We ran DFT-r2SCAN on a (11$\bar{2}$0)-oriented film of PdBaP (~8 Å thick, indexed on the ordered crystal's axes, outermost Ba replaced by La) and found that its workfunction is 3.76 eV.

When the (0 0 1) facet of orthorhombic In$_{2}$AuCa in Cmcm (film thickness 11.3 Å) is calculated with HISS+SOC, the workfunction is 4.23 eV.

When the (100) surface of BaSrBiF2 in I4mm (6.2 Å film) is calculated with DFT (LDA), the workfunction is 1.80 eV.

When the (1 0 0) facet of B11 AuTi in P4/nmm (film thickness 9.9 Å) is calculated with HISS, the workfunction is 3.62 eV.

When the (1 0 0) facet of orthorhombic IrCr in Cmmm (film thickness 11.4 Å) is calculated with BEEF-vdW (remark: doubtful), the workfunction is 4.51 eV.

When the (1 0 0) facet of orthorhombic ZnPtHf in Cmcm (film thickness 6.5 Å) is calculated with vdW-DF-cx, the workfunction is 4.06 eV.

When the (100) surface of LaZnNiGe2 in I-4m2 (8.3 Å film) is calculated with DFT-PBEsol, the workfunction is 3.91 eV.

We ran DFT-HSE06 on the (1 0 0) facet of orthorhombic PtTa$_{5}$ in Cmmm (film thickness 10.0 Å) and found that its workfunction is 3.92 eV.

When the (1 1 0) facet of tetragonal Sn$_{2}$InAg in P4/mmm (film thickness 11.7 Å) is calculated with optB88-vdW, the workfunction is 4.19 eV.

When a (101)-oriented film of Ga$_{4}$Ta$_{2}$Sc (~13 Å thick, indexed on the ordered crystal's axes, outermost Ga replaced by In) is calculated with rMS-RPBEl, the workfunction is 4.37 eV.

When the (1 0 0) facet of monoclinic WGeAs in C2/m (film thickness 12.0 Å) is calculated with optB88-vdW, the workfunction is 4.98 eV.

We ran mBEEF on the (110) surface of MgPtIn in F-43m (8.9 Å film) and found that its workfunction is 4.20 eV.

When the (11$\bar{2}$0) facet of hexagonal Hg$_{2}$Ca in P6/mmm (film thickness 4.9 Å) is calculated with HSEsol, the workfunction is 3.47 eV.

We ran DFT (LDA) on a (100)-oriented film of AlAg (≈9-Å-thick layer, film plane {110} in the underlying cubic frame, outermost Al exchanged for Sn) and found that its workfunction is 4.27 eV.

We ran vdW-DF-cx on a (100)-oriented film of RhIr$_{8}$ (approximately 8 Å thick, {110} in cubic notation) and found that its workfunction is 5.13 eV.

When the (10$\bar{1}$0) facet of hexagonal Au$_{2}$Nb in P6/mmm (film thickness 16.0 Å) is calculated with DFT-r2SCAN, the workfunction is 5.31 eV.

We ran HISS+SOC on the (0 0 1) facet of monoclinic Zn$_{3}$Ni$_{2}$Hf$_{2}$ in C2/m (film thickness 11.6 Å) and found that its workfunction is 4.09 eV.

We ran DFT-HSE06 on the (0 1 0) facet of orthorhombic V$_{2}$TiC$_{2}$ in Immm (film thickness 8.0 Å) and found that its workfunction is 4.02 eV.

When the (0001) surface of Pd3AuSn2Sb6 in R-3 (3.8 Å film) is calculated with N12, the workfunction is 4.25 eV.

We ran DFT-r2SCAN on the (10$\bar{1}$0) facet of hexagonal Sn$_{3}$PdLa$_{3}$Ge$_{2}$ in P$\bar{6}$2m (film thickness 6.6 Å) and found that its workfunction is 2.43 eV.

When the (11-20) surface of Hf2S in P-3m1 (6.8 Å film) is calculated with r2SCAN+SOC, the workfunction is 3.37 eV.

When the (100) surface of NiAuSn2 in Pmmn (7.7 Å film) is calculated with mTASK, the workfunction is 4.02 eV.

We ran r2SCAN+rVV10+SOC on the (10$\bar{1}$0) facet of hexagonal Pd$_{6}$Ca$_{2}$Sb$_{3}$ in P$\bar{6}$2m (film thickness 19.7 Å) and found that its workfunction is 3.94 eV.

We ran AM05 on the (0 0 1) facet of orthorhombic SnGa$_{2}$Ca in Pnma (film thickness 11.3 Å) and found that its workfunction is 3.77 eV.

We ran DFT-HSE06 on the (11-20) surface of Ir2Rh7 in P-31m (9.3 Å film) and found that its workfunction is 4.85 eV.

We ran r2SCAN+rVV10 on the (0 0 1) facet of orthorhombic Ni$_{2}$PdP in Cmcm (film thickness 13.0 Å) and found that its workfunction is 4.18 eV.

When the (11$\bar{2}$0) facet of trigonal Al$_{2}$ZnAu$_{2}$La in P$\bar{3}$m1 (film thickness 4.4 Å) is calculated with DFT-PBEsol, the workfunction is 4.23 eV.

When the (1 0 1) facet of tetragonal Ga$_{2}$CuTe$_{4}$ in I$\bar{4}$2m (film thickness 10.3 Å) is calculated with r2SCAN+D4+SOC, the workfunction is 5.29 eV.

When the (0 1 0) facet of orthorhombic NiLu in Pnma (film thickness 6.0 Å) is calculated with DFT-r2SCAN, the workfunction is 3.73 eV.

We ran DFT-r2SCAN on the (100) surface of Co2PtSi2 in P4/mbm (9.9 Å film) and found that its workfunction is 4.86 eV.

When the (10$\bar{1}$0) facet of hexagonal Al$_{3}$IrMg$_{2}$ in P6$_{3}$/mmc (film thickness 4.5 Å) is calculated with DFT-PBEsol, the workfunction is 3.89 eV.

When the (110) surface of LaYAg2 in P4/mmm (7.7 Å film) is calculated with SCAN+rVV10, the workfunction is 3.20 eV.